Simulation summary

We ran r2SCAN+D3(BJ) on vanadium at the tellurium position (site 1 of 3) in alpha-As2Te3 (16.7% V doping) (remark: doubtful: the moment doesn't fit the electron count, so bands are partly filled on this k-mesh) and found that its calculated HOMO-LUMO energy gap ΔE_HL is 0.000 eV.

We ran HSE06 on a neutral arsenic vacancy defect (Vac_As) (site 4 of 6) in rhombohedral Al3As6In4P (space group R3m, No. 160) (42 atoms/cell) and found that its calculated HOMO-LUMO energy gap ΔE_HL is 0.000 eV.

When a neutral In vacancy (site 1 of 7) in In7As6Sb (space group P1) (28-atom cell) is calculated with PBEsol, the calculated HOMO-LUMO energy gap ΔE_HL is 0.000 eV.

When a neutral germanium vacancy defect (Vac_Ge) (site 8 of 9) in rhombohedral Ge9Si6Sn (space group R3m, No. 160) (48 atoms/cell) is calculated with HSE06, the calculated HOMO-LUMO energy gap ΔE_HL is 0.000 eV.

We ran LDA on bismuth at the tellurium position (Bi_Te) in orthorhombic Cs2Mn3Te4 (space group Ibam, No. 72) (on 1 of 16 sublattice sites) (remark: not the ground state; doubtful: the moment doesn't fit the electron count, so bands are partly filled on this k-mesh) and found that its calculated HOMO-LUMO energy gap ΔE_HL is 0.000 eV.

When a neutral yttrium vacancy defect (Vac_Y) (site 1 of 2) in monoclinic AlInN4Y2 (space group Pm, No. 6) (32 atoms/cell) is calculated with HSE06, the calculated HOMO-LUMO energy gap ΔE_HL is 0.802 eV, the total magnetization of the cell is 3 μB and the maximum local spin moment is 0.630 μB.

We ran LDA on ruthenium at the indium position (Ru_In) in trigonal InSiTe3 (space group P-31m, No. 162) (on 1 of 6 sublattice sites) and found that its calculated HOMO-LUMO energy gap ΔE_HL is 0.000 eV.

When triclinic InN7Sc6SiY (space group P1, No. 1) (two widely spaced dopants) is calculated with mBEEF, the calculated HOMO-LUMO energy gap ΔE_HL is 0.000 eV.

We ran HSE06 on Ni substituting for Au in AuCu2SbS4 (space group I-42m) (1 in 4) and found that its calculated HOMO-LUMO energy gap ΔE_HL is 0.000 eV.

When Al substituting for Ge (next to 3 Ge and 1 Sn) in Sn5Ge3Si4 (space group P3m1) (1 in 9) is calculated with PBEsol, the calculated HOMO-LUMO energy gap ΔE_HL is 0.000 eV.

We ran LDA on L12 Pd3Sn and found that its calculated HOMO-LUMO energy gap ΔE_HL is 0.000 eV.

When AlSi6CGe6 (space group P1) (far pair) is calculated with PBEsol, the calculated HOMO-LUMO energy gap ΔE_HL is 0.000 eV.